Computed values

compound & theory & Φ_Bn [eV] \\
\hline
Ta(110) on BaO-ended BaZrO3(001) (cubic perovskite structure) & r²SCAN+rVV10 with HSE06 band edges & 0.491 \\